Calculated properties

[LDA] Ba4Si2Te7S (Pm) (remark: doubtful: it includes the strain energy of another functional's geometry): mixing energy relative to Ba2SiS4 and Ba2SiTe4 in the Ama2 structure = -20.04 meV/atom